{"compound": "IrRh14Mn", "space_group": "P4/mmm, #123", "method": "r²SCAN", "average atomic basin volume of manganese from Bader analysis [Å³]": 9.8, "average atomic basin volume of rhodium from Bader analysis [Å³]": 13.9, "average atomic basin volume of iridium from Bader analysis [Å³]": 15.3}
{"compound": "Ir3Si2", "space_group": "P-3m1, #164", "method": "r²SCAN", "average atomic basin volume of iridium from Bader analysis [Å³]": 18.7, "average atomic basin volume of silicon from Bader analysis [Å³]": 7.2}